Calculated properties

[HSE] Ba2Si5N8(100) (Pmn21), outermost layer half a layer of Si2N4, subsurface Ba2Si3N4, from the bulk band edges: valence band maximum below the vacuum level = 5.7 eV
[HSE] α-BaZn2As2(101) (Pnma), outermost layer As, subsurface Zn, from the bulk band edges: CBM depth below vacuum = 3.5 eV
[HSE] AgCuGeSe3 (Cc), Ge-on-Cu antisite (remark: further charges may be stable): transition level ε(+1/0) measured from the VBM = 0.45 eV, donor ionization energy (+1/0) = 0.00 eV
[r2SCAN with HSE06 band edges] LaSbO4 (P21/c), interstitial Sb (remark: further charges may be stable): number of unpaired electrons in the +5 charge state = 0.00, number of unpaired electrons in the +3 charge state = 0.00, number of unpaired electrons in the +2 charge state = 1, number of unpaired electrons in the +1 charge state = 0.00
[r2SCAN with HSE06 band edges] BeSiAsP (Cc), vacant P site, in the growth that favours it most: energy of formation for net charge +1 with the electron chemical potential at the VBM = 1.87 eV, energy of formation for net charge 0 with the electron chemical potential at the VBM = 2.71 eV, energy of formation for net charge -1 with the electron chemical potential at the VBM = 4.15 eV
[HSE] SiSe2 (I-42d), interstitial Si: transition level ε(+2/0) measured from the VBM = 1.48 eV, transition level ε(+2/0) measured down from the CBM = 1.80 eV, acceptor ionization energy (0/-1) = 1.92 eV, transition level ε(0/-1) measured down from the CBM = 1.36 eV, transition level ε(-1/-2) measured from the VBM = 2.42 eV, transition level ε(-1/-2) measured down from the CBM = 0.85 eV
[r2SCAN+rVV10 with HSE06 band edges] C8H4F3N (P21/c), vacant F site, site 4e at 0.2 0.61 0.25 (remark: further charges may be stable): transition level ε(+1/0) measured from the VBM = 1.34 eV, donor ionization energy (+1/0) = 3.43 eV
[r2SCAN with HSE06 band edges] Zn2SnSiP4 (I-4), Sn-on-Zn antisite, site 2a at 0 0 0: free-to-bound emission linewidth at 300 K (hole capture in charge state +1) = 0.28 eV
[r²SCAN] HfTi2Ni4Sb4 (I-42m), (101) surface, ending in Sb over Ni, from the bulk band edges: CBM depth below vacuum = 4.2 eV
[HSE] ScNbIr2Sb2(001) (Pmn21), outermost layer half a layer of Ir, subsurface ScSb, from the bulk band edges: CBM depth below vacuum = 3.2 eV
[r2SCAN+rVV10 with HSE06 band edges] chalcopyrite AgGaSe2 (I-42d), Ga on Se's site, in the growth that favours it most (remark: further charges may be stable): defect formation enthalpy with the Fermi energy at midgap = 2.76 eV
[r²SCAN] Ta2CN(001) (P4/mmm), outermost layer TaC, subsurface TaN: WF = 3.7 eV
[r2SCAN with HSE06 band edges] Ca3WO6 (R-3), interstitial H, in the growth that favours it most: energy of formation for net charge +1 with the electron chemical potential at the VBM = -2.22 eV, energy of formation for net charge 0 with the electron chemical potential at the VBM = 1.42 eV, energy of formation for net charge -1 with the electron chemical potential at the VBM = 5.98 eV
[r²SCAN] Be2Sn2As3P(001) (C2), outermost layer half a layer of As, subsurface Sn: unoccupied surface-state position below the conduction band edge = 0.43 eV, directionally averaged tensile surface stress = 2.1 N/m
[r2SCAN with HSE06 band edges] Lu2Ge2O7 (P-1), Mg-for-Lu substitution, site 2i at 0.23 0.45 0.24, in the growth that favours it most (remark: further charges may be stable): energy of formation for net charge +1 with the electron chemical potential at the VBM = 1.92 eV, energy of formation for net charge 0 with the electron chemical potential at the VBM = 1.59 eV, energy of formation for net charge -1 with the electron chemical potential at the VBM = 2.97 eV
[r²SCAN] Ba2Cu2CoO2S2(001) (I4/mmm), outermost layer half a layer of Cu, subsurface S, from the bulk band edges: valence band maximum below the vacuum level = 5.0 eV
[r2SCAN+rVV10] Cd0.125Zn0.875GeAs2 (I-42d), random alloy: average Cd–As bond length = 2.59 Å, average Zn–As bond length = 2.45 Å
[r2SCAN with HSE06 band edges] triclinic CaGe2O5, interstitial H, in the growth that favours it most: energy of formation for net charge +1 with the electron chemical potential at the VBM = -1.98 eV, energy of formation for net charge -1 with the electron chemical potential at the VBM = 6.28 eV
[r²SCAN] Co2Al5 (P63/mmc), dilute limit of Cu doping (remark: it replaces Co): ΔH_sol at saturation = 0.29 eV, solute relaxation volume = 3.4 Å³ per solute atom
[r²SCAN] CePd2Si2 (I4/mmm), dilute limit of Ga doping (remark: it replaces Si; with a chemical potential of -1.08 eV for the replaced atom): solution energy relative to the elemental solute = -0.66 eV
[r²SCAN] Ag2Ni2AsO6 (C2/m): local magnetic moment on Ni = 1.34 μB
[HSE] diamond cubic Si, O–S defect pair (O_i–S_Si): net spin moment at charge +2 = 0 μB, net spin moment at charge +1 = 1 μB, net spin moment at charge 0 = 0 μB
[HSE] Zn0.943Pb0.057Se (F-43m), substitutionally disordered alloy: calculated energy gap = 1.9 eV
[r2SCAN with HSE06 band edges] 4H-ZnS (P63mc), Cu-for-Zn substitution, site 2b at 1/3 2/3 0.25 (remark: further charges may be stable): zero-phonon line energy E_ZPL for capture of an electron by the defect with charge 0 = 2.25 eV, dFC (electron capture, initial charge state 0) = 0.24 eV, mean energy of the phonons coupled to electron capture by a center of charge 0 = 30 meV, lower-bound Huang-Rhys factor for capture of an electron by the defect with charge 0 = 7.9, classical NMP barrier (e⁻ capture, initial charge state 0) = 4.29 eV, vertical emission energy for radiative electron capture by the 0 state = 2.01 eV